Computed values

Si vacancy near the interface of SiO2 on Si(001) under 1.5% biaxial compression, d = 7.7 Å into Si from interface 1, 4 bonded Si neighbours by HSE06 (remark: one site in one model; one charge is only metastable; this method missed its lab check) → vertical charge transition level above the Si VBM (charge +2 → +1) -0.13 eV, structural relaxation energy after vertical charging, q = +2 to q = +1 0.18 eV, vertical charge transition level above the Si VBM (charge +1 → +2) -0.45 eV, structural relaxation energy after vertical charging, q = +1 to q = +2 0.15 eV, ΔQ = (Σ mi ΔR_i²)^½ between charge states +2 and +1 2.2 amu^½ Å